{"compound": "elementary step SiHCl* + * → SiCl* + H* on NbSi2(10-12) with Si termination", "method": "r²SCAN+rVV10//rev-vdW-DF2", "remark": "not checked against measurements", "ΔE of reaction with adsorbates at infinite separation [eV]": -0.50}